monoclinic Ni2GeSi [P2_1] by PET-OMat-S (machine-learned potential) → lowest zone-centre optic mode frequency (negative when imaginary) 87.61 cm⁻¹